Compound & Case & Method & Remark & Lower bound of the common logarithm of the H-terminated Ge to SiOCH uptake-rate ratio at T = 150 °C & Upper bound on log10 of the ratio of the uptake rate on H-terminated Ge to that on SiOCH at 150 °C \\
\hline
Ge(100)-(2×1), with one H on each dimer atom versus methylated amorphous SiO2 (a model of SiOCH), with 2.8 Si-CH3 and 1.4 OH per nm² & initial uptake of bis(ethylcyclopentadienyl)ruthenium with no inhibitor, precursor at 10 Pa & transition-state theory on r2SCAN+rVV10 (no better than guessing on published processes) & this method missed its lab check on sticking probabilities; first steps on ideal surfaces, not a film's selectivity; one patch of a glass that a learned potential made; the limits are for a further step that takes 1 s or no time; the slab may have a lower form; this approach missed its lab check on selectivity; uptake on SiOCH may be too high & -2.2 & 1.7 \\